Calculated properties

Calculations on gaseous MgCp(SMe) (name: (cyclopentadienyl)(methanethiolato)magnesium) with binary-encounter-Bethe (BEB) theory on Hartree-Fock orbitals with an ωB97M-V threshold (remark: not checked against measurements) yield a total electron impact ionisation cross-section at 70 eV of 20.2 Å², a total electron impact ionisation cross-section at 100 eV of 19.2 Å², a total electron impact ionisation cross-section at 200 eV of 14.7 Å², a total electron impact ionisation cross-section at 500 eV of 8.44 Å² and a total electron impact ionisation cross-section at 1000 eV of 5.06 Å².